First-principles data

| compound | symmetry | functional | result | experimental value |
|---|---|---|---|---|
| Sr2Pt6Sn | Fm-3m, no. 225 | GGA-PBEsol | ρ_calc 13.34 g/cm^3; ΔE vs. competing phases 257 meV per atom; DOS(EF) 0.37 per eV per atom | - |
| Cs2Mg19Te20 | P-4m2, no. 115 | r²SCAN+rVV10 | ρ_calc 3.89 g/cm^3; ΔE vs. competing phases 35 meV per atom; cohesive energy Ec 3.14 eV per atom | - |
| NaMgAl13Te20 | P1, no. 1 | r²SCAN+rVV10 | ρ_calc 4.37 g/cm^3; ΔE vs. competing phases 23 meV per atom; cohesive energy Ec 3.48 eV per atom | - |
| Mn2SnO6 | Pbcn | r²SCAN | ρ_calc 6.04 g/cm^3; ΔE vs. competing phases 43 meV per atom; cohesive energy Ec 4.89 eV per atom | - |
| Ba14Ag14Sb13P | P-6, no. 174 | HSEsol | ρ_calc 6.59 g/cm^3; ΔE vs. competing phases 5 meV per atom | - |
| AuHg2Sn | Cmce | r²SCAN+rVV10 | ρ_calc 12.54 g/cm^3; ΔE vs. competing phases 108 meV per atom; cohesive energy Ec 2.15 eV per atom; DOS(EF) 0.41 per eV per atom | - |
| AlTa2O6 | Cmmm, no. 65 | r²SCAN | ρ_calc 8.35 g/cm^3; cohesive energy Ec 7.13 eV per atom | - |
| TlReO3 | C2/c, no. 15 | r²SCANh | ρ_calc 9.18 g/cm^3; ΔE vs. competing phases 50 meV per atom | - |
| LiNi5O6 | C2/m, no. 12 | r²SCAN | ρ_calc 6.25 g/cm^3; ΔE vs. competing phases 11 meV per atom; cohesive energy Ec 4.78 eV per atom | - |
| YCu3O4 | Pm-3n, no. 223 | r²SCAN | ρ_calc 6.51 g/cm^3; ΔE vs. competing phases 69 meV per atom; cohesive energy Ec 5.02 eV per atom; DOS(EF) 0.35 per eV per atom | - |
| KZr2Ir2Pt2AlAs2 | R-3m, no. 166 | r²SCAN | ρ_calc 9.90 g/cm^3; cohesive energy Ec 5.63 eV per atom; DOS(EF) 0.288 per eV per atom | - |
| triclinic CuWO4 | P-1 | r²SCAN | ρ_calc 7.74 g/cm^3; ΔE vs. competing phases 4 meV per atom; cohesive energy Ec 5.67 eV per atom | density 7.5 g/cm³ (298 K) |
| PbInGe4N7 | P31c, no. 159 | r²SCAN | ρ_calc 7.06 g/cm^3; ΔE vs. competing phases 71 meV per atom; cohesive energy Ec 4.21 eV per atom | - |
| NiAu7 | Fm-3m, no. 225 | r²SCAN | ρ_calc 17.84 g/cm^3; ΔE vs. competing phases 73 meV per atom; cohesive energy Ec 3.50 eV per atom; DOS(EF) 0.34 per eV per atom | - |
| KGaSe2 | I4/mcm, no. 140 | r²SCAN+rVV10 | ρ_calc 4.33 g/cm^3; ΔE vs. competing phases 16 meV per atom; cohesive energy Ec 3.45 eV per atom | - |
| Sr6Mg2Sb2Te5 | P-3m1, no. 164 | r²SCAN+rVV10 | ρ_calc 4.62 g/cm^3; ΔE vs. competing phases 19 meV per atom; cohesive energy Ec 3.88 eV per atom | - |
| W7Si14N28F | P-6, no. 174 | r²SCAN | ρ_calc 6.45 g/cm^3; ΔE vs. competing phases 40 meV per atom; cohesive energy Ec 6.24 eV per atom; DOS(EF) 0.05 per eV per atom | - |
| hexagonal dinickel phosphide | - | r²SCAN | ρ_calc 7.55 g/cm^3; ΔE vs. competing phases 34 meV per atom; cohesive energy Ec 4.71 eV per atom; DOS(EF) 0.64 per eV per atom | density 7.2 g/cm³ (pycnometry) |
| monoclinic samaria | - | r²SCAN | ρ_calc 7.74 g/cm^3 | density 7.43 g/cm³ (monoclinic) |
| Ra4HfZr2TaO12 | P4/mmm, no. 123 | r²SCAN | ρ_calc 9.10 g/cm^3; ΔE vs. competing phases 17 meV per atom; cohesive energy Ec 6.69 eV per atom; DOS(EF) 0.17 per eV per atom | - |
| niobium trisulfide-I | - | r²SCAN+rVV10 | ρ_calc 4.09 g/cm^3; cohesive energy Ec 4.95 eV per atom | density 4.143 g/cm³ (distorted ZrSe3 type) |
| Y12Co4H | P1, no. 1 | r²SCAN | ρ_calc 5.07 g/cm^3; cohesive energy Ec 4.24 eV per atom; DOS(EF) 0.912 per eV per atom | - |
| ZnFe2O4 | Fd-3m | GGA-PBEsol | ρ_calc 6.10 g/cm^3; ΔE vs. competing phases 17 meV per atom; DOS(EF) 0.74 per eV per atom | density 5.35 g/cm³ (spinel) |
| WPd2 | Immm, no. 71 | r²SCAN | ρ_calc 14.81 g/cm^3; ΔE vs. competing phases 43 meV per atom; cohesive energy Ec 5.43 eV per atom; DOS(EF) 0.55 per eV per atom | - |
| GaOF | Pnma, no. 62 | optB86b-vdW | ρ_calc 5.00 g/cm^3; ΔE vs. competing phases 22 meV per atom | - |
| LiAg3O4 | Pm-3n, no. 223 | r²SCAN | ρ_calc 6.59 g/cm^3; cohesive energy Ec 3.19 eV per atom; DOS(EF) 0.368 per eV per atom | - |
| HgGa2Se2S2 | C2, no. 5 | r²SCAN | ρ_calc 5.44 g/cm^3; cohesive energy Ec 3.08 eV per atom | - |
| GdScTeO6 | P321, no. 150 | r²SCAN | ρ_calc 6.05 g/cm^3; ΔE vs. competing phases -13 meV per atom; cohesive energy Ec 5.76 eV per atom | - |
| Mo9O23F8 | P1, no. 1 | r²SCAN+U+rVV10 | ρ_calc 4.04 g/cm^3; ΔE vs. competing phases 53 meV per atom | - |
| HfAl4C4 | P-3m1, no. 164 | r²SCAN | ρ_calc 5.30 g/cm^3; ΔE vs. competing phases 15 meV per atom; cohesive energy Ec 6.11 eV per atom; DOS(EF) 0.04 per eV per atom | - |
| Hg2OCl2 | P-1, no. 2 | r²SCAN+D4 | ρ_calc 6.95 g/cm^3 | - |
| Ba6La6RhPd24Zn8 | Pm-3m | r²SCAN | ρ_calc 8.51 g/cm^3; ΔE vs. competing phases 22 meV per atom; cohesive energy Ec 4.07 eV per atom; DOS(EF) 0.29 per eV per atom | - |